Simulation summary

Compound, System, Functional, Remark, Estimated kinetic energy of outward center-of-mass motion of escaped MoF for a recoil of 8.575 eV [eV], Estimated kinetic energy of outward center-of-mass motion of escaped MoF for a recoil of 8.91 eV [eV], Estimated kinetic energy of outward center-of-mass motion of escaped MoF for a recoil of 9.619 eV [eV], Estimated kinetic energy of outward center-of-mass motion of escaped MoF for a recoil of 11.21 eV [eV]
surface obtained by adding 7.6 F atoms per nm² to bare Mo(100), "recoil ejection of MoF from the surface, whole-group outward normal kick of MoF (shared ligands counted), surface bonds 9 Mo-Mo + 1 Mo-F + 1 F-Mo, Mo depth 1.52 Å below the highest atom, 0.79 nm² cell at 0 K", r2SCAN molecular dynamics, not checked against measurements, 0.41, 0.95, 1.58, 3.27